DFT results

Compound & Symmetry & Theory & Result \\
\hline
intermetallic SrMg2IrGa & P4/mmm, No. 123 & DFT (r2SCAN) & formation energy -0.41 eV/atom \\
Cu2SnSe2S & Cmc21, No. 36 & DFT (r2SCAN) & sunlight absorbed by an opaque piece 68 %; daylight through a 10 nm film 53 %; width of hyperbolic range 0.00 eV; mean interband ε2 from 800 to 2500 nm 6.5 \\
Ta2VTe2Se4 & P3m1 & r2SCAN+rVV10 & mean Bader basin volume (Ta) 14.1 Å³; mean Bader basin volume (V) 11.2 Å³; mean Bader basin volume (Te) 33.3 Å³; mean Bader basin volume (Se) 28.0 Å³ \\
platinum tin antimonide (Pt7SnSb2) & I4/mmm, No. 139 & DFT (r2SCAN) & width of hyperbolic range 0.00 eV; mean interband ε2 from 800 to 2500 nm 59 \\
Fe2Pd(P2O7)2 & P21/c, No. 14 & r2SCAN+U & mean Bader charge (Fe) 2.10 e; mean Bader charge (Pd) 1.01 e; mean Bader charge (P) 3.90 e; mean Bader charge (O) -1.49 e \\
indium aluminum vanadium oxide (In2AlVO6) & R3, No. 146 & r2SCAN+U shifted to the HSE06 gap & refractive index at long wavelengths 2.01; electronic permittivity 4.03; refractive index at 589 nm 2.05; birefringence at long wavelengths 0.070; birefringence at 589 nm 0.079; onset of direct absorption at 1 per μm 2.97 eV \\
titanium nickel phosphide (TiNiP2) & Pnma, No. 62 & DFT (r2SCAN) & mean Bader basin volume (Ti) 9.1 Å³; mean Bader basin volume (Ni) 10.9 Å³; mean Bader basin volume (P) 16.4 Å³ \\
tin oxide (SnO2) & Pbcn, No. 60 & DFT (r2SCAN) & electron density of states mass 0.22 m_e; effective density of conduction states at 300 K 2.6e+18 per cm³; distance to the next conduction band 1.28 eV; hole mass 2.9 m_e; hole density of states mass 5.1 m_e; effective density of valence states at 300 K 2.9e+20 per cm³ \\